DFT results

crystal	symmetry	method	result
monoclinic Cs2Ga2Te5	C2/c	r²SCAN+rVV10	modulus of rigidity (G) 7 GPa; Young's modulus E 18 GPa
trigonal CsZr3Ta6N12	P-31m	r2SCAN meta-GGA	formation energy per atom -1.2 eV/atom
hexagonal NbWC2	P63/mmc	r2SCAN meta-GGA	formation energy per atom -0.2 eV/atom
cubic RhSbSe	P213	DD-r²SCANH with spin-orbit coupling	calculated band gap 1.0 eV